- Rb$_{2}$MgCrH$_{6}$ [P-3m1]: LAK atomic volume 16.0 Å3/atom
- Rh$_{4}$PtGa$_{5}$ [P4/mmm]: r2SCAN atomic volume 13.8 Å3/atom
- Sc$_{6}$Cu$_{4}$AlIn [I4/mmm]: PBEsol atomic volume 17.8 Å3/atom
- Sc5SiSe4 [I4/m]: PET-MAD-S 1.6 (machine-learned potential) atomic volume 20.5 Å3/atom